DFT results

Q: What does r2SCAN give for MgIr2 on a 6H-SiC(000-1) substrate?
A: The interfacial energy per unit area (γ_int) is 0.88 J/m^2.

Q: What does r2SCAN give for Zr2Rh on an AlGaN2(0001) substrate?
A: The interfacial energy per unit area (γ_int) is -0.72 J/m^2.